Task: estimate the PBEsol result for α-HfSb2(010) (11.2 Å thick film).
Answer: average DOS within approximately ±0.2 eV of the Fermi level 0.619 states/eV per atom

Task: estimate the PBEsol result for TiTaMo2(110) (Cmcm) (10.3 Å thick film).
Answer: average DOS within approximately ±0.2 eV of the Fermi level 1.153 states/eV per atom